Computed values

formula; symmetry; case; method; result
Cu2MgTiSe4; P-42m, #111; temperature: 300; Boltzmann equation in PET-MAD, on a structure that the potential relaxed and DFT didn't; "κC/(κP + κC) at 300 K (phonon BTE, ML potential) 0.98 %; τ_4ph⁻¹/τ_tot⁻¹ for heat-carrying phonons at T = 300 K (machine-learned potential, Boltzmann equation) 15.3 %; Λ50 at 300 K (phonon BTE, MLIP) 93.2 nm; a-axis lattice thermal conductivity at 300 K (BTE, machine-learned potential) 5.52 W/(m K); lattice thermal conductivity along the b axis at 300 K from the Boltzmann transport equation with a machine-learning potential 5.52 W/(m K); lattice contribution to the c-axis thermal conductivity at 300 K from Boltzmann transport theory with a machine learning potential (MLP) 5.03 W/(m K)"
La2Zn3Al5; P4mm, #99; -; PBEsol; compression modulus 81 GPa
TlCuO; C2/c, #15; -; r²SCAN+U; Young's modulus E 19 GPa
Al3SbTe3; Amm2, #38; -; HSE06; calculated minimum vertical gap between the valence and conduction bands 1.41 eV
Al2Te5; I4/m, #87; -; r²SCAN+rVV10; "ρ 5.16 g/cm³; energy relative to the most stable decomposition products -9 meV/atom; atomization energy per atom 3.24 eV atom⁻¹"
hexachlorobenzene (C6Cl6); -; (001) face; r²SCAN+rVV10; E_surf 0.1 J m⁻²
Sc2Mg12N3; R-3m, #166; -; r²SCAN; maximum phonon frequency ω_max at the Gamma point (no NAC) 644 cm⁻¹
Ga2MoS2; P63/mmc, #194; -; vdW-DF-cx; volume per atom 18 Å3/atom